First-principles data

VMo2GeSi5 [Cm], (010) face, 4.5 Å thin film by SevenNet-0 (machine-learned potential) → surface formation energy 1.12 J/m^2
ordered Cd0.75Zn0.25O [C2/m], (010) face, 6.6 Å thin film by PBE → surface formation energy 1.03 J/m^2
BeCdZnSe3 [P3m1], (11-20) face, 7.9 Å thin film by PBEsol → surface formation energy 0.29 J/m^2
MgPbSSe [R3m], (11-20) face, 8.1 Å thin film by revPBE (remark: doubtful: it includes the strain energy of another functional's geometry) → surface formation energy 0.17 J/m^2
potassium trisulfide (K2S3) [Cmc2_1], (100) face, 14.3 Å thin film by revPBE (remark: doubtful: it includes the strain energy of another functional's geometry) → surface formation energy 0.17 J/m^2
ferroelectric lithium tantalate, (11-20) face, 10.3 Å thin film by PBEsol → surface formation energy 1.32 J/m^2
Li4Mg2AuGa [R3m], (11-20) surface, 11.5 Å film by SevenNet-l3i5 (machine-learned potential) → surface formation energy 0.49 J/m^2
zirconium nitride (ZrN) [P6_3/mmc], (10-10) face, 8.2 Å thin film by PBE (remark: doubtful: it includes the strain energy of another functional's geometry) → surface formation energy 1.58 J/m^2
LaO [Fm-3m], (110) surface, 7.2 Å film by PBEsol → surface formation energy 1.48 J/m^2
ordered Mg0.8Cd0.2O [Immm], (010) face, 8.8 Å thin film by PBE → surface formation energy 0.69 J/m^2
ScCdInO4 [R3m], (11-20) face, 8.7 Å thin film by PBE → surface formation energy 0.91 J/m^2
B20 NiSi [P213], (001) surface, 8.9 Å film by LDA (remark: doubtful: it includes the strain energy of another functional's geometry) → surface formation energy 1.18 J/m^2
CsAg3S2 [C2/m], (100) face, 7.3 Å thin film by PBE+D4 (remark: doubtful: it includes the strain energy of another functional's geometry) → surface formation energy 0.63 J/m^2
Ni3Cd2Sn2 [C2/m], (001) face, 14.7 Å thin film by MACE-MPA-0 (machine-learned potential) → surface formation energy 0.80 J/m^2
Re2RuPtSi2 [Pmn2_1], (100) face, 5.9 Å thin film by PBE (remark: doubtful: it includes the strain energy of another functional's geometry) → surface formation energy 2.36 J/m^2
beta-NaFeO2-type zinc germanium nitride, (010) face, 6.5 Å thin film by PBEsol (remark: doubtful: it includes the strain energy of another functional's geometry) → surface formation energy 1.74 J/m^2